Simulation summary

When B diffusion along the coincidence interface of Ru(0001) with N-terminated TiN(111) (matched at 16:13 surface cells, rotated by 13.9°, TiN strained by 0.3% and 0.3%) is calculated with GGA-PBEsol (remark: the same calculation in r2SCAN missed its lab check; an idealized interface), the segregation energy relative to the most stable site in bulk Ru (negative = favourable) is -1.16 eV.